First-principles data

r2SCAN+rVV10 predicts that Ca2ZnBi2 (Cmc21) has a mean Bader charge (Ca) of 1.39 e, a mean Bader charge (Zn) of 0.08 e and a mean Bader charge (Bi) of -1.43 e.
r2SCAN+rVV10 gives In2HfI2Cl4 (C2/m) a mean Bader charge (In) of 0.79 e, a mean Bader charge (Hf) of 2.35 e, a mean Bader charge (I) of -0.57 e and a mean Bader charge (Cl) of -0.70 e.
r²SCAN gives PdCu2Zn2 (Immm) a mean Bader charge (Pd) of -0.44 e, a mean Bader charge (Cu) of -0.04 e and a mean Bader charge (Zn) of 0.26 e.
r²SCAN predicts that SrAg2O4 (I41/a) has a mean Bader charge (Ag) of 1.15 e, a mean Bader charge (Sr) of 1.66 e and a mean Bader charge (O) of -0.99 e.
r²SCAN gives Y6ZnGe2S14 (P3) a mean Bader charge (Y) of 2.06 e, a mean Bader charge (Zn) of 0.97 e, a mean Bader charge (Ge) of 1.44 e and a mean Bader charge (S) of -1.16 e.
r2SCAN+rVV10 predicts that MgIn2Po4 (I-42m) has a mean Bader charge (Mg) of 1.54 e, a mean Bader charge (In) of 0.64 e and a mean Bader charge (Po) of -0.71 e.
r²SCAN gives ScTi5Co6 (Immm) a mean Bader charge (Sc) of 1.46 e, a mean Bader charge (Ti) of 1.31 e and a mean Bader charge (Co) of -1.34 e.
r²SCAN predicts that Sc5AgAl4 (P4/mmm) has a mean Bader charge (Sc) of 1.34 e, a mean Bader charge (Ag) of -1.46 e and a mean Bader charge (Al) of -1.31 e.